Calculated properties

CdTe, Sc on the Cd site / HSE06 + a hydrogenic model with r2SCAN's band mass (remark: spin-orbit coupling matters here, and is left out; less sure for a partly filled d or f shell; this method missed its lab check) / ε(0/1+) − E$_v$: 1.56 eV / E$_c$ − ε(0/1+): 0.01 eV
(111) BaF$_2$, reaction Ba(py)2* + 2 F* → Ba vacancy + BaF2(py)2(g) (py = pyridine) at a top Ba atom (originally bonded to 7 F), simulation cell with a 1.48 nm² cross-section parallel to the surface / rev-vdW-DF2//r2SCAN+rVV10 (remark: not checked against measurements; a state may be metastable) / desorption energy of the volatile etch product: 5.04 eV
reaction Ta(N(CH3)2)5(NH)* + H* → Ta(N(CH3)2)4(NH)* + HN(CH3)2* on N-terminated ε-TaN(10-11) / r2SCAN+rVV10//rev-vdW-DF2 (remark: the same calculation in rev-vdW-DF2 missed its lab check) / barrier height from the separately adsorbed reactants: 1.95 eV
gaseous Rh(NH2)Cl2 / ωB97X-D3(BJ) / molecular dipole moment: 2.12 D
interstitial O atom close to the interface between SiO$_2$ and 4H-SiC(11$\bar{2}$0), 0.8 Å inside a-SiO$_2$ from interface 1, Si coordination number 2 (q = 0) and 2 (q = -2) / HSE06 hybrid DFT (remark: one site in one model; the defect moves or rebonds away from this site) / net spin moment of the cell at charge 0: 0.00 Bohr magnetons / nearest-neighbour distance of the O atom (O–Si), q = 0: 1.604 angstrom / partial charge of the oxygen atom from intrinsic atomic orbitals, charge state 0: -0.89 e
p(2×2)-reconstructed clean Ge(100) with buckled dimers, one impact of a neutral 15 eV Ar atom, normal incidence, impact parameter 1.00 Å to Ge (1.6 Å below the top) and 1.57 Å to another Ge (3.0 Å below the top), slab at 0 K, depths below the host's highest atom, negative above it / r2SCAN molecular dynamics (remark: one trajectory, not a mean) / kinetic energy of the impinging particle at a simulation time of 1.3 fs: 15.03 eV / kinetic energy of the impinging particle at a simulation time of 8.9 fs: 14.99 eV / kinetic energy of the impinging particle at a simulation time of 16.6 fs: 14.66 eV / kinetic energy of the impinging particle at a simulation time of 24.4 fs: 13.24 eV / kinetic energy of the impinging particle at a simulation time of 33 fs: 9.42 eV / kinetic energy of the impinging particle at a simulation time of 39.2 fs: 6.40 eV
S in place of one Si atom 4.5 Å below the Mo/Si-terminated tetragonal MoSi2(110) surface / BEEF-vdW on rescaled rev-vdW-DF2 geometries (remark: the same calculation in rev-vdW-DF2 missed its lab check on pure metals) / substitutional formation energy E$_f$ (μ_S from gaseous H$_2$S minus H$_2$, μ_Si from bulk solid Si): 1.39 eV
bare bixbyite In2O3(111), etch step SF4(g) → F (on 2 In) + SF3 (on 1 O) (SF4 breaking its S-F bond), 1.78 nm² cell / r2SCAN+rVV10 (remark: not checked against measurements) / E$_{ads}$ of the reactant (negative if bound): -0.80 eV / reaction energy from separated reactants to product: -2.01 eV
clean Si(111)-2×2 with adatoms, band of the symmetric Si-Cl stretch of Cl bonded to Si (mixed with the Si-Si stretch of SiH bonded to two Cl and Si; one mode per cell) at the reacting site after the step SiH2Cl2(g) → SiHCl2* + H* (at an adatom and the nearest rest atom (bare Si and bare Si)), cell covering 1.5 square nanometres / DFT (PBEsol) (remark: the product may have lower forms) / harmonic normal-mode frequency: 524 cm^-1
Ru(chd)(CO)$_3$* → Ru(cyclo[CH$_2$CHCHCHCHCH])(CO)$_3$* + H* on Ru(10$\bar{1}$5)/CO (5.9 CO per nm²), 1.69 nm² cell, chd: 1,3-cyclohexadiene / harmonic transition-state theory on r2SCAN+rVV10//rev-vdW-DF2 (remark: the same calculation in rev-vdW-DF2 missed its lab check on clean surfaces' barriers; an adsorbate's ring lies on the surface, and has nearly left its metal; an adsorbed state may be short-lived; the barrier may be far too high, as the path may not begin at the reactant's lowest pose) / base-10 logarithm of the per-site reverse rate constant in s⁻¹ at 300 °C and unit coverages: -10.8
polar orthorhombic (Pca21) Hf0.75Zr0.25O2 with Gd on 12.5% of the cation sites and compensating vacancies on 3.12% of the O sites, stress-free, one quasi-random Hf21Zr7Gd4O62 cell, single domain, axis 1 the long one and 3 along the polarization as counted from fluorite / r2SCAN+rVV10 (remark: not checked against measurements) / 33 component of the piezoelectric stress tensor e: -0.84 C m⁻² / 31 component of the piezoelectric stress tensor e: -0.25 C m⁻² / 32 component of the piezoelectric stress tensor e: -1.11 C m⁻² / 15 component of the piezoelectric stress tensor e: 0.20 C m⁻² / 24 component of the piezoelectric stress tensor e: 0.68 C m⁻²
m-HfO$_2$, Cd on the Hf site, in the q = 0 charge state / r2SCAN meta-GGA (remark: such values missed their lab check, which had only other elements) / initial-state ΔE$_B$(Hf 4f), defective minus perfect crystal, for a single atom 3.4 Å from the defect centre (lower signed value of 2 site types there): -0.24 eV / Hf 4f BE(defective) − BE(pristine), initial state only, single atom, higher-valued of 2 kinds of site at 3.4 Å from the defect centre: -0.13 eV / initial-state Hf 4f core-level binding energy shift relative to pristine bulk for an atom 3.5 Å from the defect center (3rd highest value among 3 inequivalent site types at that distance): -0.21 eV / mean initial-state Hf 4f binding energy shift from the pristine crystal for 2 atoms at 3.5 Å from the defect centre, 2nd highest in value of 3 inequivalent sets there: 0.01 eV / Hf 4f binding energy shift from the defect-free crystal in the initial-state approximation, for one atom 3.5 Å from the defect centre (highest value of 3 site types at this distance): 0.13 eV / Hf 4f XPS binding energy shift from the pristine host (initial-state approximation, one atom 3.9 Å away from the defect center): -0.27 eV
free-standing Hf$_{0.5}$Zr$_{0.5}$O$_2$ slab (parent phase: tetragonal P42/nmc, orientation: (101), cation layers: 5), 3.6 x 3.6 x 5.2 Å reference cell for hkl, interleaved Hf and Zr planes, top and bottom surfaces each with 3 H$_2$O adsorbed per 45 Å² cell / r2SCAN+rVV10 (remark: not checked against measurements; it may have no barrier to the lower form; sensitive to the arrangement of H; only metastable; the k-mesh can miss a band edge) / electron affinity of the surface with the lower vacuum level: 1.47 eV
amorphous In-Ga-Zn oxide (In:Ga:Zn = 1:3:6), O atom (bonded to 1 Ga and 2 Zn; 2.90 Å from the defect) at an O vacancy (charge 0; the missing O was bonded to 1 Ga and 3 Zn; nearest metals Zn at 1.4 Å, Ga at 1.6 Å, Zn at 2.4 Å, Zn at 2.6 Å and Zn at 3.3 Å) / HSE06 on r2SCAN geometries (remark: such values missed their lab check; a learned potential made the glass; includes a lasting rearrangement of the glass) / ¹⁷O NMR quadrupolar coupling parameter C_Q: 5.77 MHz
t-phase HfO$_2$ (P42/nmc) with 12.5% Eu (cation-site basis) and 3.12% compensating O vacancies (O-site basis), fully relaxed, single Hf$_{28}$Eu$_4$O$_{62}$ SQS / HSE06 on r2SCAN+rVV10 geometries (remark: not checked against measurements; the tetragonal cell is distorted, and is tetragonal only on average; 4f levels left out) / highest occupied electronic level measured from that of the polar Pca2_1 structure, with energies lined up at the anions: 0.08 eV / ΔE$_C$ relative to the polar Pca21 phase (aligned at the anions): 0.64 eV
polar Pca21 ZrO$_2$ containing 6.25 Al atoms per 100 cation sites and 1.56 compensating vacancies per 100 O sites (dopants successively filling adjacent cation sheets normal to [001]), stress-free Zr$_{30}$Al$_2$O$_{63}$ supercell, lowest-barrier unconstrained polarization reversal pathway found in 32 f.u. / HSE06 on r2SCAN+rVV10 geometries (remark: not checked against measurements) / ΔE$_{sw}$ (switching barrier): 26.7 meV per formula unit